Simulation summary

According to DFT-r2SCAN, cubic LiRhBeGe [F-43m, #216] has a magnetic moment of 0.0 μB/atom.
According to PBE0, hexagonal In2AsP3O12 [P6_3, #173] has a magnetic moment of 0.0 μB/atom.